Computed values

optB86b-vdW gives Zr4Pt2NiPd (Pm) (remark: doubtful: it includes the strain energy of another functional's geometry) a mixing enthalpy with respect to Pmn21 Zr2PtPd and Pmn21 Zr2PtNi of 1.085 meV per atom.